Computed values

InPd₃Ag₃Sb (Imm2) by r2SCAN+SOC (remark: doubtful: it includes the strain energy of another functional's geometry) → energy of mixing ΔE_mix (reference states: Ag₆InSb and Pd₆InSb, both in space group I4/mmm) -64.40 meV/atom